Computed values

At the PBEsol level, Al₁₁W₂Ti₃ (No. 99) (-0.8% uniaxial strain along [110]) shows an average volume per atom of 15.1 Å3/atom. At the PBE level, SnSiO₄ (No. 141) shows a formation enthalpy of -2.00 eV/atom.